When the reaction MoO2Cl2 → MoO2Cl* + Cl* at a full inhibitor layer of aniline (bound by aniline → C6H6N* + ½ H2; 3.3 per nm²), less one molecule per cell, on bare Ru(10-10) (0.92 nm² cell) is calculated with rev-vdW-DF2//r2SCAN+rVV10 (remark: not checked against measurements; from a constrained structure, not a true saddle; its electronic state is in doubt; r2SCAN+rVV10's magnetism here may be an artefact), the transition-state energy (relative to the separated reactants) is -1.63 eV and the activation barrier (from the adsorbed state) is 0.48 eV.